{"formula": "free-standing HfO2 slab (parent phase: tetragonal P42/nmc, orientation: (110), cation layers: 4)", "case": "indices referred to a 3.6 × 3.6 × 5.2 Å cell, in-plane lattice parameters optimized, as-cut areas used, clean surfaces, symmetry-constrained", "xc": "LDA on r2SCAN+rVV10 geometries", "remark": "not checked against measurements", "relative energy of the parent bulk polymorph, referenced to bulk monoclinic P21/c [meV per cation]": 114.6}
{"formula": "amorphous In-Ga-Zn oxide (In:Ga:Zn = 1:1:2)", "case": "O atom (bonded to 2 Ga and 1 Zn; 3.90 Å from the defect) at interstitial H (charge +1; as a hydroxyl; nearest metals Ga at 2.3 Å, Zn at 2.4 Å, Zn at 2.5 Å, Zn at 2.6 Å and In at 3.1 Å)", "xc": "r²SCAN", "remark": "not checked against measurements; a learned potential made the glass; without the cell's charged background, about 0.2 eV higher per unit of positive charge; with the core hole its sign may differ", "initial-state O 1s core-level binding energy shift relative to the O average in the defect-free film [eV]": -0.09, "O 1s BE shift (initial state only, same atom, defective minus pristine) [eV]": 0.15}
{"formula": "gaseous YF", "case": "name: yttrium monofluoride", "xc": "ωB97M-V//ωB97X-D3(BJ)", "yttrium 5s content of the orbital vacated by vertical electron removal [%]": 88, "yttrium 4d content of the orbital vacated by vertical electron removal [%]": 6, "vacated-MO fraction outside the free atoms' occupied AO shells (vertical ionization) [%]": 5, "RMS radius of the vertically ionized orbital [Å]": 2.1}
{"formula": "α-cristobalite SiO2(101) with 4.9 single silanols per nm²", "case": "etch step (*O)3Si(NH2) + HCl(g) → (*O)2SiCl(NH2) + *OH (HCl breaking the Si-O back bond), 1.63 nm² cell", "xc": "r2SCAN+rVV10", "new Si-Cl bond length in the product [Å]": 2.08, "new O-H bond length in the product [Å]": 0.96}
{"formula": "low-density non-crystalline InGaZnO4 (mass density 5.24 g/cm³)", "case": "Zn atom (bonded to 4 O at 1.87 to 2.24 Å), defect-free, melt-quenched sample 1", "xc": "LAK on r2SCAN geometries", "remark": "such values missed their lab check; a learned potential made the glass", "C_Q(⁶⁷Zn) [MHz]": 30.3}
{"formula": "surface reaction CH3C(C)CHC(CH)CH3(ads) + O(ads) → CH3C(C)CHC(C)CH3(ads) + OH(ads) on Ru(0001)", "xc": "harmonic transition-state theory on rev-vdW-DF2", "remark": "this method missed its lab check on barriers", "log10 of the forward reaction rate per site in s⁻¹ at unit coverages and 200 °C": -0.4, "log10 of the forward reaction rate per site in s⁻¹ at unit coverages and 300 °C": 2.0, "log10 of the forward reaction rate per site in s⁻¹ at unit coverages and 400 °C": 3.8, "common logarithm of the rate constant of the back reaction in s⁻¹ per site, at 300 °C and unit coverages": 4.3}
{"formula": "CuAl2", "sg": "I4/mcm", "case": "nickel diffusion via vacancies, occupying the Al lattice site, associated with a missing Al atom", "xc": "PBEsol on r2SCAN geometries", "remark": "not checked against measurements; activation energies built on it missed their lab check", "activation energy for migration within the (001) plane [eV]": 0.92, "upper bound on the migration barrier for three-dimensional diffusion [eV]": 0.92, "maximum saddle-point energy of the dopant-moving jumps, with the lowest dopant–vacancy pair as zero [eV]": 0.92}
{"formula": "dissociative electron ionisation of an isolated SnH molecule (products: Sn, H⁺, 2 e⁻)", "xc": "r2SCAN-D4//ωB97X-D3(BJ)", "remark": "not checked against measurements; an atom's spin-orbit lowering may be too small", "minimum energy thermochemically required for the reaction at 0 K [eV]": 16.14}
{"formula": "EtSH adsorbed on hydroxylated β-Ga2O3(010), with 5.8 terminal OH and 5.8 bridging OH per nm²", "case": "adsorbed as the whole molecule, 0.73 per square nanometre", "xc": "RPBE-D3//r2SCAN+rVV10", "remark": "not checked against measurements", "adsorption energy, negative when adsorption is favourable [eV]": -0.78}
{"formula": "extra molybdenum atom in fluorosilicate glass (SiOF) with F content of 7%", "case": "+1 charge state, Fermi level at the middle of the gap, averaged over supercells using the most stable site in each", "xc": "r²SCAN", "remark": "not checked against measurements; the glass is a bond-switching model", "solution energy relative to bulk Mo [eV]": 4.26, "dissolution energy with respect to a free Mo atom [eV]": -1.35}
{"formula": "single Li atom on free-standing ML 1H-WS2 with a pair of nearest-neighbour vacant S columns", "xc": "HSE06+rVV10 on r2SCAN+rVV10 geometries", "remark": "the same calculation in r2SCAN+rVV10 missed its lab check; the top is a crossing of two electronic states", "energy of the transition state for crossing the sheet, with the free atom as zero [eV]": 0.23, "energy at the through-sheet saddle point with respect to an adatom on the defect-free sheet [eV]": 1.65}
{"formula": "Re", "sg": "P6_3/mmc", "case": "H bound to a monovacancy, H coordination: 3 Re, incl. E_f(vacancy), H source: H2 gas", "xc": "r²SCAN", "remark": "not checked against measurements", "solution energy E_sol excluding zero-point energy [eV]": 2.91, "ZPE-corrected solution energy [eV]": 2.97}
{"formula": "Si", "sg": "Fd-3m", "case": "interstitial H at the Frank partial of interstitial type, Burgers vector 1/3⟨111⟩, line along ⟨110⟩, fault plane (111), core structure: 5/7 ring, with every atom fourfold, one defect per 15.4 Å of line", "xc": "HSE06 on r2SCAN geometries", "remark": "the same calculation in r2SCAN missed its lab check", "dislocation binding energy for a Fermi level 0.19 eV above the valence band maximum, positive if attractive [eV]": 0.68, "dislocation binding energy for a Fermi level 0.8 eV above the valence band maximum, positive if attractive [eV]": 0.94}
{"formula": "gaseous Al(N(CH3)2)2(CH3)", "case": "10 Pa in 100 Pa of N2", "xc": "unimolecular rate theory on r2SCAN-D4//PBE0-D3(BJ)", "remark": "the same calculation in ωB97M-V missed its lab check on main-group rates", "log10 k_uni (k_uni in s⁻¹, summed over all one-step decomposition channels) at 100 °C": -9.5, "log10 k_uni (k_uni in s⁻¹, summed over all one-step decomposition channels) at 200 °C": -4.8, "log10 k_uni (k_uni in s⁻¹, summed over all one-step decomposition channels) at 300 °C": -1.6, "log10 k_uni (k_uni in s⁻¹, summed over all one-step decomposition channels) at 400 °C": 0.6, "temperature for a total one-step unimolecular decomposition rate of 0.01 s⁻¹ [°C]": 285}
{"formula": "sapphire (Al2O3)", "case": "Mo_Al, charge state +3, free-carrier scattering neglected, defect concentration 1 × 10²⁰ cm⁻³, directionally averaged", "xc": "HSE06 (partly with r2SCAN force constants) + T-matrix and Boltzmann transport", "remark": "the same calculation in r2SCAN missed its lab check on dopants that give free carriers; the defect's scattering is probably a little low; may not be converged in the phonon mesh", "phonon thermal conductivity degradation (T = 300 K) [%]": 33, "defect-induced thermal resistivity at room temperature [m K/kW]": 13}
{"formula": "NiSi(111) slab, Ni/Si-terminated, with adsorbed atomic Cl", "xc": "RPBE//rev-vdW-DF2", "remark": "the same calculation in rev-vdW-DF2 missed its lab check on binding energies", "harmonic-oscillator adsorption free energy at 10 Pa, 200 °C [eV]": -2.46, "harmonic-oscillator adsorption free energy at 10 Pa, 300 °C [eV]": -2.26, "harmonic-oscillator adsorption free energy at 10 Pa, 400 °C [eV]": -2.06}